DFT results

zirconium(III) nitride (ZrN) in Fm-3m (sheared along [110] on (001), cell otherwise free to relax) was studied in r2SCAN, where its bond distance r_Zr–N (bond with the largest elongation, shear strain 17.5%) equals 2.346 Å, its bond distance r_Zr–N (bond with the largest elongation, shear strain 21%) equals 2.374 Å, its bond distance r_Zr–N (bond with the largest elongation, shear strain 24.5%) equals 2.410 Å, its bond distance r_Zr–N (bond with the largest elongation, shear strain 28%) equals 2.454 Å, its bond distance r_Zr–N (bond with the largest elongation, shear strain 31.5%) equals 2.508 Å and its bond distance r_Zr–N (bond with the largest elongation, shear strain 35%) equals 2.575 Å.